Calculated properties

## FeCoNi8 (P4/m)
DFT-PBEsol results
magnetic moment per atom: 0.92 μ_B/atom

## Fe4Co3, (001) film, about 10 Å thick ({100} on the underlying cubic axes), with Ru for the outermost Fe
WC results
magnetic moment per atom: 1.84 μ_B/atom

## Ta$_{3}$Co$_{8}$Sn (R3m)
DFT-r2SCAN results
magnetic moment per atom: 0.91 μ_B/atom

## Sc2V2O7 (C2/m), (010) surface, 8.9 Å film
DFT-HSE06 results
magnetic moment per atom: 0.18 μ_B/atom

## Li2RuSnO6 (Pnn2), (100) surface, 4.9 Å film
DFT-PBEsol results
magnetic moment per atom: 0.00 μ_B/atom

## Mn$_{2}$ZrWO$_{8}$ (Cmmm), (010)-oriented surface, 7.0 Å film
DFT-HSE06 results
remark: not the ground state
magnetic moment per atom: 0.67 μ_B/atom

## Mn$_{2}$CoAl (P4mm)
DFT-HSE06 results
magnetic moment per atom: 2.22 μ_B/atom
lab value: Mn2CoAl (inverse Heusler, F-43m): saturation moment per atom 0.487 μB (arc-melted)

## WRhNi$_{6}$ (I4/mmm), (100)-oriented surface, 7.3 Å film
HISS results
magnetic moment per atom: 0.51 μ_B/atom